compound	space group	case	method	remark	result
palladium(IV) fluoride	Cmce, no. 64	-	r2SCAN+D3(BJ)	-	a-axis lattice constant 5.403 Å; lattice parameter b 9.524 Å; cell length c 4.623 Å; density 5.093 g/cm³; average nearest-neighbor distance 1.913 Å; mean layer spacing 4.762 Å
U<sub>2</sub>RhC<sub>2</sub>	I4/mmm	-	PBEsol+SOC	doubtful	density of states within about 0.4 eV of the Fermi energy 1.780 states/eV per atom; largest single-site spin moment (m$_{max}$) 0.451 μ_B; maximum absolute m$_{orb}$ over all atomic sites 0.415 μ_B
SrSbO$_3$	C2/m, no. 12	-	PBEsol+D3	-	CBM effective mass 0.35 m₀
BaZrN2	P4/nmm	(100) surface, 8.3 Å film	HSE06 hybrid DFT	-	average nearest-neighbor distance 2.168 Å; z$_{max}$ − z$_{min}$ of the slab's atomic positions 6.193 Å; shortest interatomic distance 1.950 Å
ZnHg$_5$SeTe$_5$	P1, no. 1	neutral Hg vacancy (V$_{\mathrm{Hg}}$) (site 2 of 5), cell size N$_{atoms}$ = 36	GGA-PBEsol	-	computed HOMO-LUMO gap 0.000 eV
GaZr$_6$Sb$_2$	P-62m, no. 189	-	HISS	-	atomic volume 21.7 Å³ per atom
hexagonal BaTiO3	P63/mmc	Cu substituting for Ti (site 1 of 2), 1 in 6	GGA-PBEsol	-	net spin magnetization integrated over the cell 1 μ_B; largest single-site spin moment (m$_{max}$) 0.526 μ_B
SnHf$_8$	I4/mmm, no. 139	(100)-oriented surface, 18.9 Å thick	HSE06 hybrid DFT	-	computed band gap 0.00 eV
Sr$_2$O$_5$I	C2, no. 5	(001)-oriented surface, 16.9 Å thick	vdW-DF2	-	density of states within about 0.2 eV of the Fermi energy 0.467 states/eV per atom
yttrium dicarbide	C2/m, no. 12	B atom occupying a C lattice site (B$_{\mathrm{C}}$) (next to 1 C), site fraction 1/16	SOGGA	-	density of states within about 0.4 eV of the Fermi energy 0.211 states/eV per atom
NiCaSiGe$_2$	I4mm, no. 107	(100)-oriented surface, 6.3 Å thick	r2SCAN meta-GGA	-	average nearest-neighbor distance 2.473 Å; z$_{max}$ − z$_{min}$ of the slab's atomic positions 4.470 Å; shortest interatomic distance 2.249 Å
Ni$_3$Co	P-6m2, no. 187	(11-20)-oriented surface, 6.1 Å thick	HSEsol	doubtful: the cells may be in different spin or electronic states, so their differences needn't come from the stated change	magnetic moment per atom 1.14 μ_B/atom
RhPdSrGe$_2$	P4/nmm, no. 129	neutral N interstitial (N$_{\mathrm{i}}$), pure-element reservoirs, 30-atom supercell	r2SCAN meta-GGA	doubtful	ΔE$_f$ 0.85 eV
A15 AlV$_3$	-	-	r2SCAN meta-GGA	-	density of states within about 0.4 eV of the Fermi energy 1.209 states/eV per atom; electron spin polarization in an energy window around E$_F$ -14.07 %; largest single-site spin moment (m$_{max}$) 0.454 μ_B
LaAg6Al2	P4/mmm	neutral La vacancy, 36-atom cell, from the pure elements	OFR2	doubtful: it includes the strain energy of another functional's geometry	ΔE$_f$ 4.18 eV
T′-type La-326	-	-	GGA-PBEsol	-	density of states within about 0.4 eV of the Fermi energy 0.472 states/eV per atom
hcp elemental barium	-	neutral Ne interstitial (Ne$_{\mathrm{i}}$), pure-element reservoirs, 36-atom supercell	GGA-PBEsol	-	ΔE$_f$ 0.94 eV
Li2MgCdBi2	P-4m2	neutral Li interstitial, 24-atom cell	r2SCAN+D4	-	computed HOMO-LUMO gap 0.000 eV
Zn$_2$Au$_5$	C2/c, no. 15	(001)-oriented surface, 3.7 Å thick	vdW-DF2	-	density of states within about 0.2 eV of the Fermi energy 0.270 states/eV per atom
CsYZnTe3	Cmcm	Ni substituting for Zn, 1 in 6	r2SCAN+rVV10	-	net spin magnetization integrated over the cell 2 μ_B; largest single-site spin moment (m$_{max}$) 1.306 μ_B
trirutile-type nickel tantalate	-	(001)-oriented surface, 4.5 Å thick	GGA-PBEsol	-	surface energy γ 2.91 J/m2
YPo	Fm-3m, no. 225	(10-10)-oriented surface, 5.1 Å thick	HSE06 hybrid DFT	-	computed E$_g$^dir 0.905 eV
CuCo$_7$	R-3m, no. 166	Fe atom occupying a Co lattice site (Fe$_{\mathrm{Co}}$) (site 4 of 4), doped with 14.3% iron	vdW-DF-cx	-	density of states within about 0.4 eV of the Fermi energy 1.107 states/eV per atom; electron spin polarization in an energy window around E$_F$ -59.46 %; net spin magnetization integrated over the cell 12.03 μ_B; largest single-site spin moment (m$_{max}$) 2.343 μ_B
scheelite lutetium vanadate	-	Ge atom occupying a vanadium lattice site (Ge$_{\mathrm{V}}$), site fraction 1/4	BEEF-vdW	doubtful: it includes the strain energy of another functional's geometry	substitution energy E$_{sub}$ 4.57 eV